{"formula": "Li₄Se₃S", "sg": "P3m1, No. 156", "case": "+3.6% shear strain between [0001] and [11-20]", "xc": "r2SCAN meta-GGA", "lowest optical phonon frequency at Γ (imaginary shown as negative) [cm-1]": 11.41}
{"formula": "Na₃LiSr₂O₄", "sg": "Cm, No. 8", "case": "-2% biaxial strain in the (100) plane", "xc": "MACE-MPA-0+D3(BJ) (machine-learned potential)", "cell volume per atom [Å³ per atom]": 14}